Computed values

- trirutile-type Al2TeO6: r²SCAN STH binding energy 0.06 eV, STH level depth 1.01 eV